Simulation summary

According to r2SCAN+rVV10, tricarbonyl(1,3-cyclohexadiene)ruthenium adsorbed on bare Cu(111) (coverage 1.14 per nm², intact) (remark: partly dissociated, with a bond stretched by over 18%; at best metastable, as a reacted form is lower in r2SCAN+rVV10) has a shortest interfacial Ru-Cu bond, adsorbate Ru to substrate Cu of 2.55 Å, a largest Ru-C bond length change upon adsorption of 1.852 Å, a largest change in carbon-carbon bond length on adsorption of -0.066 Å and a largest C-O bond length change upon adsorption of 0.020 Å.